DFT results

Within PBEsol, the potassium silver selenide KAgSe in P4/nmm (remark: without LO-TO splitting) is found to have an ω$_{max}$(Γ) of 149 cm^-1.
the cesium aluminum bromide Cs$_{2}$AlBr$_{5}$ in P4/mmm was studied in PET-MAD-S 1.6 (machine-learned potential) (remark: without LO-TO splitting), where its ω$_{max}$(Γ) equals 307 cm^-1.
Within MACE-MPA-0 (machine-learned potential), the calcium platinum phosphide CaPt$_{3}$P in I4mm (remark: without LO-TO splitting) is found to have an ω$_{max}$(Γ) of 403 cm^-1.
ε-Cu3Sn in Pmmn (-3.6% biaxial strain in the (010) plane, other dimensions held) was studied in MACE-MPA-0 (machine-learned potential) (remark: without LO-TO splitting), where its ω$_{max}$(Γ) equals 248 cm^-1.
the indium manganese phosphide InMnP in P4/nmm was studied in PBEsol (remark: without LO-TO splitting), where its ω$_{max}$(Γ) equals 362 cm^-1.
tin(IV) selenide in I4/mmm was studied in rVV10 (remark: without LO-TO splitting), where its ω$_{max}$(Γ) equals 128 cm^-1.
Within optB88-vdW, cubic perovskite rubidium calcium chloride (remark: without LO-TO splitting) is found to have an ω$_{max}$(Γ) of 291 cm^-1.
Within PBEsol, the cadmium zirconium oxide Cd$_{2}$Zr$_{3}$O$_{8}$ in C2/m (-2.4% uniaxial strain along [001], other dimensions held) (remark: without LO-TO splitting) is found to have an ω$_{max}$(Γ) of 667 cm^-1.
Within PBEsol, W$_{3}$S$_{8}$O in Cmmm (at 6 GPa) (remark: without LO-TO splitting) is found to have an ω$_{max}$(Γ) of 592 cm^-1.
Within r2SCAN, Be2CdZnSe4 in R3m (remark: without LO-TO splitting) is found to have an ω$_{max}$(Γ) of 551 cm^-1.
Within HSE06, SrMoIr in P4/nmm (remark: without LO-TO splitting) is found to have an ω$_{max}$(Γ) of 268 cm^-1.
Within PBEsol, ordered AlP$_{0.25}$As$_{0.75}$ in P-4m2 (+3% biaxial strain in the (001) plane) (remark: without LO-TO splitting) is found to have an ω$_{max}$(Γ) of 403 cm^-1.